Simulation summary

Within HSE06 hybrid DFT, Cd5Se3Te2 (R3m) (-0.75% uniaxial strain along [0001]) (remark: without LO-TO splitting) is found to have an ω_max(Γ) of 195 1/cm.

Within r2SCAN meta-GGA, Li5Ni (P-62m) (using the Li5Pd cell parameters) (remark: without LO-TO splitting) is found to have an ω_max(Γ) of 424 1/cm.